First-principles data

When TiAgNaRb₂Se₄ (C222, No. 21) is calculated with LAK, the E_f is -1.22 eV per atom.
We ran DFT-LDA on CdPb₄S₅ (R3̄m, No. 166) (at the lattice parameters of Pb₄CdSe₅) and found that its computed smallest direct gap is 0.472 eV.
We ran HSE06 hybrid DFT on CdFr₂H₄ (I4/mmm, No. 139) and found that its electron effective mass m* is 0.31 m0.
We ran DFT (PBEsol) on YLu₅O₉ (P31m, No. 157) and found that its electron effective mass m* is 0.41 m0.
When Ag₄AuRh (Pmmm, No. 47) is calculated with DFT (PBEsol), the density of states within about 0.2 eV of the Fermi energy is 0.613 states/eV per atom, the spin polarization near the Fermi level is -25.03 %, the shear modulus (VRH average) is 43.34 GPa, the VRH-averaged elastic modulus E is 118.3 GPa, the largest atomic spin magnetic moment is 0.427 Bohr magnetons and the ν (Hill average) is 0.365.
We ran DFT (PBEsol) on Nb₂V₂CN₃ (Pmm2, No. 25) and found that its lowest Γ-point phonon frequency excluding acoustic modes (imaginary reported as negative) is 154.8 1/cm, its electron-phonon mass enhancement parameter λ is 0.273 and its electron mean free path λ (300 K) is 5.126 nm.
We ran HSE06 hybrid DFT on In₂ScLuN₄ (P2/m, No. 10) and found that its computed band gap is 2.82 eV.
We ran DFT (PBEsol) on β-beryllium monoxide (+3% uniaxial strain parallel to [100]) and found that its strain energy per atom is 5.310 meV/atom and its stress along the uniaxial loading direction (positive for tension) is 8.076 GPa.
When aluminium monosulfide (P6₃/mmc, No. 194) is calculated with HSE06+D3 (remark: without LO-TO splitting), the highest optical phonon frequency at Γ is 510 1/cm.
We ran DFT (PBEsol) on Al₂In₂P₃As (Cmm2, No. 35) and found that its mean atomic volume is 23.4 Å³/atom.
We ran PET-OMat-S (machine-learned potential) on ordered Hf₀.₅Zr₀.₅N (P4/mmm, No. 123) and found that its mean atomic volume is 11.9 Å³/atom.
When RhRbSe₂ (R3̄m, No. 166) is calculated with PET-OMat-S (machine-learned potential), the mean atomic volume is 24.6 Å³/atom.
We ran r2SCAN meta-GGA on Ga₃PSb₂ (I4̄m2, No. 119) (external pressure of 1 GPa) and found that its lowest Γ-point phonon frequency excluding acoustic modes (imaginary reported as negative) is 67.18 1/cm, its average lattice thermal conductivity at 300 K is 20.84 W m-1 K-1, its κL perpendicular to c at 300 K is 22.69 W m-1 K-1 and its mean phonon thermal conductivity κph at 300 K, excluding phonon-isotope scattering is 21.36 W m-1 K-1.
We ran WC on AgCu2Sn (P4mm) (remark: doubtful: it includes the strain energy of another functional's geometry) and found that its E_f is 0.08 eV per atom.
When Bi₃Sr₆I₂Br (C2/m, No. 12) is calculated with r2SCAN+D3(BJ)-ATM, the static εr is 13.4.
When lithium hexafluorotantalate (Fm3̄m, No. 225) is calculated with HSE06 hybrid DFT, the computed smallest direct gap is 8.477 eV.
We ran r2SCAN meta-GGA on KAcSe₂ (R3̄m, No. 166) (remark: without LO-TO splitting) and found that its highest optical phonon frequency at Γ is 147 1/cm.
When Cd6Si2N (Fm-3m) (on the lattice of Mg6Si2N) is calculated with r2SCAN-L, the density of states within about 0.2 eV of the Fermi energy is 0.269 states/eV per atom.
We ran vdW-DF-cx+U on WMoZrO₈ (P3m1, No. 156) and found that its computed band gap is 3.34 eV.
We ran r2SCAN meta-GGA on BaTiN2 (P4/nmm) and found that its E_f is -1.53 eV per atom.
We ran AM05 on Ag₃Zr₆TiHf₂ (Cmmm, No. 65) and found that its computed band gap is 0.00 eV.
We ran DFT (PBEsol) on V₂CdZnCu₂O₈ (C2/m, No. 12) ((001)-plane biaxial strain: +4.5%, cell clamped out of plane) (remark: doubtful: two programs disagree under PBEsol) and found that its computed smallest direct gap is 1.195 eV.
When ZnMg₅O₆ (P4/mmm, No. 123) (external pressure of 1.5 GPa) is calculated with MVS, the computed band gap is 3.99 eV.
When Be4CdTe5 (I-4m2) (+1.6% uniaxial strain along [001], other dimensions held) is calculated with r2SCAN meta-GGA, the computed band gap is 2.21 eV.
We ran PET-OMat-S (machine-learned potential) on Pd₂CaAsP₃ (Imm2, No. 44) (-1.2% equibiaxial strain in (001)) and found that its mean atomic volume is 20.0 Å³/atom.
We ran r2SCAN meta-GGA on K₂AsF₅ (I4mm, No. 107) and found that its lowest Γ-point phonon frequency excluding acoustic modes (imaginary reported as negative) is 65.10 1/cm.
We ran r2SCAN meta-GGA on InIrZrMg (F4̄3m, No. 216) (uniaxial [110] strain of +3%, laterally clamped) and found that its strain energy per atom is 11.32 meV/atom and its stress along the uniaxial loading direction (positive for tension) is 6.455 GPa.
We ran r2SCAN meta-GGA on Zr4C3O (Cmmm) and found that its mean atomic volume is 12.8 Å³/atom.
When V2Al (I4/mmm) is calculated with DFT (PBEsol), the Debye temperature from elastic constants is 598.3 K.
We ran r2SCAN meta-GGA on PbB₂HfSe₆ (R3̄, No. 148) and found that its electron effective mass m* is 0.39 m0.
We ran vdW-DF3-opt2 on IrTa (Pnma, No. 62) (remark: doubtful: it includes the strain energy of another functional's geometry) and found that its E_f is -0.55 eV per atom.
When AlY₃N (Pm3̄m, No. 221) (-1.6% equibiaxial strain in (111)) is calculated with DFT (PBEsol), the density of states within about 0.2 eV of the Fermi energy is 0.370 states/eV per atom, the direction-averaged Drude plasma frequency is 3.280 eV, the intraband plasma frequency ωp (E ∥ ab) is 3.287 eV, the Drude ħω_p (c-axis component) is 3.264 eV, the ρ0λ averaged over transport directions is 21.86 10⁻¹⁶ Ω m² and the basal-plane resistivity scaling figure of merit (ρ0λ) is 21.87 10⁻¹⁶ Ω m².